DFT results

Within HSE06, a Sr dopant on a Hf site next to a Sc dopant on a Hf site in HfZrO4 (hafnium zirconium oxide) (space group Pc, #7) (polar orthorhombic phase, Hf and Zr in alternate (001) planes, charge 0, spin 1/2, about C1 symmetry, nucleus: Zr with 7 O at 2.01 to 2.29 Å, 4.04 Å from the atom with the most spin) (remark: a lower, rearranged state exists; the isotropic part lacks core polarization) is found to have an axial ⁹¹Zr hyperfine coupling b (A∥ = a + 2b) of -5.25 MHz.
Within DD-PBE0 on HSE06 geometries, a Nb dopant on a Zr site next to a C dopant on an O site in m-ZrO2 (charge -2, spin 1/2, on the O site with 4 Zr at a mean 2.21 Å, about C1 symmetry, nucleus: Zr with 7 O at 2.06 to 2.27 Å, 3.46 Å from the atom with the most spin) (remark: hardly checked against measurements for such a metal; the isotropic part lacks core polarization) is found to have an axial ⁹¹Zr hyperfine coupling b (A∥ = a + 2b) of 0.24 MHz.